a collision-limit estimate on CCSD(T)//PBE0-D3(BJ) run on gas-phase reaction SiH2(NH3) → SiH2 + NH3 (remark: not checked against measurements) finished: log10 of the upper-bound first-order rate constant (s⁻¹) in the high-pressure limit at 200 °C = 5.4, log10 of the upper-bound first-order rate constant (s⁻¹) in the high-pressure limit at 300 °C = 7.4, log10 of the upper-bound first-order rate constant (s⁻¹) in the high-pressure limit at 400 °C = 8.8
a collision-limit estimate on ωB97M-V//PBE0-D3(BJ) run on gas-phase reaction SnH3F → SnH3 + F (remark: not checked against measurements) finished: log10 of the upper-bound first-order rate constant (s⁻¹) in the high-pressure limit at 200 °C = -37.0, log10 of the upper-bound first-order rate constant (s⁻¹) in the high-pressure limit at 300 °C = -27.6, log10 of the upper-bound first-order rate constant (s⁻¹) in the high-pressure limit at 400 °C = -21.0
a collision-limit estimate on ωB97M(2)//PBE0-D3(BJ) run on gas-phase reaction W(CO)5(py) → W(CO)5 + pyridine, py: pyridine (remark: not checked against measurements) finished: log10 of the upper-bound first-order rate constant (s⁻¹) in the high-pressure limit at 200 °C = 0.2, log10 of the upper-bound first-order rate constant (s⁻¹) in the high-pressure limit at 300 °C = 3.5, log10 of the upper-bound first-order rate constant (s⁻¹) in the high-pressure limit at 400 °C = 5.8
a collision-limit estimate on ωB97M-V//PBE0-D3(BJ) run on gas-phase reaction AsH2(SMe) → AsH2 + SMe (remark: not checked against measurements) finished: log10 of the upper-bound first-order rate constant (s⁻¹) in the high-pressure limit at 200 °C = -8.1, log10 of the upper-bound first-order rate constant (s⁻¹) in the high-pressure limit at 300 °C = -3.6, log10 of the upper-bound first-order rate constant (s⁻¹) in the high-pressure limit at 400 °C = -0.5
a collision-limit estimate on r2SCAN-D4//PBE0-D3(BJ) run on gas-phase reaction BiBr2 → BiBr + Br (remark: not checked against measurements; spin-orbit coupling is treated only roughly) finished: log10 of the upper-bound first-order rate constant (s⁻¹) in the high-pressure limit at 200 °C = -9.0, log10 of the upper-bound first-order rate constant (s⁻¹) in the high-pressure limit at 300 °C = -4.8, log10 of the upper-bound first-order rate constant (s⁻¹) in the high-pressure limit at 400 °C = -1.9
a collision-limit estimate on CCSD(T)//PBE0-D3(BJ) run on gas-phase reaction Cr(C6H6)2 → Cr(C6H6) + C6H6 (remark: not checked against measurements) finished: log10 of the upper-bound first-order rate constant (s⁻¹) in the high-pressure limit at 200 °C = -14.3, log10 of the upper-bound first-order rate constant (s⁻¹) in the high-pressure limit at 300 °C = -8.0, log10 of the upper-bound first-order rate constant (s⁻¹) in the high-pressure limit at 400 °C = -3.6
a collision-limit estimate on ωB97M-V//PBE0-D3(BJ) run on gas-phase reaction Hf(SiH3)Cl3 → Hf(SiH3)Cl2 + Cl (remark: not checked against measurements) finished: log10 of the upper-bound first-order rate constant (s⁻¹) in the high-pressure limit at 200 °C = -39.9, log10 of the upper-bound first-order rate constant (s⁻¹) in the high-pressure limit at 300 °C = -29.8, log10 of the upper-bound first-order rate constant (s⁻¹) in the high-pressure limit at 400 °C = -22.7
a collision-limit estimate on ωB97M-V//PBE0-D3(BJ) run on the gas-phase reaction SiMe3(hmds) → SiMe3 + hmds, hmds: bis(trimethylsilyl)amido (remark: not checked against measurements) finished: log10 of the upper-bound first-order rate constant (s⁻¹) in the high-pressure limit at 200 °C = -29.3, log10 of the upper-bound first-order rate constant (s⁻¹) in the high-pressure limit at 300 °C = -20.4, log10 of the upper-bound first-order rate constant (s⁻¹) in the high-pressure limit at 400 °C = -14.1
a collision-limit estimate on r2SCAN-D4//PBE0-D3(BJ) run on gas-phase reaction Al(OSiMe3)3 → Al(OSiMe3)2 + OSiMe3 (remark: not checked against measurements) finished: log10 of the upper-bound first-order rate constant (s⁻¹) in the high-pressure limit at 200 °C = -38.5, log10 of the upper-bound first-order rate constant (s⁻¹) in the high-pressure limit at 300 °C = -28.1, log10 of the upper-bound first-order rate constant (s⁻¹) in the high-pressure limit at 400 °C = -20.9
a collision-limit estimate on ωB97M-V//PBE0-D3(BJ) run on gas-phase reaction HfCl2(OH)2 → HfCl(OH)2 + Cl (remark: not checked against measurements) finished: log10 of the upper-bound first-order rate constant (s⁻¹) in the high-pressure limit at 200 °C = -40.0, log10 of the upper-bound first-order rate constant (s⁻¹) in the high-pressure limit at 300 °C = -30.2, log10 of the upper-bound first-order rate constant (s⁻¹) in the high-pressure limit at 400 °C = -23.2
a collision-limit estimate on ωB97M(2)//PBE0-D3(BJ) run on gas-phase reaction Co(acac)(cod) → Co(acac) + cod, acac: acetylacetonato, cod: 1,5-cyclooctadiene (remark: not checked against measurements; the functionals disagree widely; a ground state's spin is unsure) finished: log10 of the upper-bound first-order rate constant (s⁻¹) in the high-pressure limit at 200 °C = -6.4, log10 of the upper-bound first-order rate constant (s⁻¹) in the high-pressure limit at 300 °C = -1.9, log10 of the upper-bound first-order rate constant (s⁻¹) in the high-pressure limit at 400 °C = 1.3
a collision-limit estimate on ωB97M(2)//PBE0-D3(BJ) run on gas-phase reaction MoCpH(CO)3 → MoCpH(CO)2 + CO (remark: not checked against measurements; a ground state's spin is unsure) finished: log10 of the upper-bound first-order rate constant (s⁻¹) in the high-pressure limit at 200 °C = -6.0, log10 of the upper-bound first-order rate constant (s⁻¹) in the high-pressure limit at 300 °C = -1.9, log10 of the upper-bound first-order rate constant (s⁻¹) in the high-pressure limit at 400 °C = 1.0